{"formula": "a-In-Zn-O (cation ratio In:Zn = 2:1)", "case": "O vacancy (charge +1; the missing O was bonded to 3 In; nearest metals In at 1.8 Å, In at 2.3 Å, In at 3.4 Å, In at 3.6 Å and In at 3.7 Å)", "xc": "HSE06 hybrid DFT", "remark": "not checked against measurements; a learned potential made the glass; it may ionize in a larger cell", "energy above the average of the two neighbouring charge states (positive values indicate a form that is never stable) [eV]": 0.21}